Calculated properties

Formula  System  Functional  Remark  Lattice thermal conductivity κ_L (300 K, 1e21 defects/cm³) [W/(m·K)]
β-silicon carbide  Si-site Y (YSi), defect charge -1, carrier-phonon scattering not included  HSE06 (partly with r²SCAN force constants) + T-matrix and Boltzmann transport  the same calculation in r2SCAN missed its lab check on dopants that give free carriers; the defect's scattering is probably a little low; may not be converged in the phonon mesh; rough, as it's largely extrapolated to long waves; from a small supercell, whose images affect the defect strongly  68.0